PBEsol on r2SCAN geometries predicts that the recoil ejection of HfCl(OH2) from the surface of amorphous HfO2 with 6.7 OH per nm², then modified (added HCl: 3.3 per nm²) (kick along the outward normal to the group fragment of 1 Hf, 1 Cl, 1 O and 2 H as a whole, which has 5 Hf-O bonds to the surface and whose Hf lies 2.37 Å below the highest atom, 1.19 nm² cell at 0 K) (remark: not checked against measurements; a learned potential made the glass) has a frozen-atom removal energy (to take neutral fragment of 1 Hf, 1 Cl, 1 O and 2 H far away with every atom frozen) of 19.82 eV.
r²SCAN predicts that the recoil ejection of H from the surface of pristine Si(100) in the p(2×2) buckled-dimer reconstruction after an uptake of 6.8 H atoms nm⁻² (H recoil perpendicular to and away from the surface, outermost site, 1 H–Si surface bond, cell area 1.18 nm², 0 K) (remark: this method missed its lab check on differences between elements' cohesive energies) has an E$_{removal}$ (neutral H to infinite separation, unrelaxed) of 3.51 eV.